Computed values

BiInO3 (space group Pnma) / r²SCANh / magnetic moment 0.0 μ_B/atom
tetragonal AgCuZnAlS4 (space group I-4, No. 82) / r²SCAN+rVV10 / atomic volume 20 A^3/atom
trigonal LiLa3Y3Al3Se14 (space group P3, No. 143) / r²SCAN+rVV10 / atomic volume 24 A^3/atom
Lu2CrTh3O12 (space group P-42m) / DFT (r2SCAN) / enthalpy of formation -3.6 eV/atom
monoclinic Ba2BiIrO6 (space group C2/m, No. 12) / DFT (r2SCAN) (remark: the magnetic order is undecided) / maximum local magnetic moment 0.84 μ_B / saturation magnetisation μ_0M_s 0.00 T
rhombohedral ordered Mg0.5Cd0.5CN2 (space group R-3m, No. 166) / hybrid DFT (HSE06) / atomic volume 12 A^3/atom
monoclinic Cu(BF4)F (space group C2/c, No. 15) / r²SCAN+U+rVV10, with HSE06's ε∞ / highest optical phonon frequency for q → 0 including the nonanalytic term 1174 cm⁻¹ / total width Δω of the hyperbolic spectral ranges 300 cm⁻¹
Mg4Ni6Ge2O12(AsO4) (space group Cm) / DFT (r2SCAN) / rigidity modulus 59 GPa / Young's modulus of elasticity 160 GPa